DFT results

O2 Si1, (001)-oriented film, about 9 Å thick, with Se for the outermost O by HSEsol → computed smallest direct gap 3.543 eV
Se1 Te5 Zn6 [C2], (100) slab, 19.1 Å film by PW91 → computed smallest direct gap 1.523 eV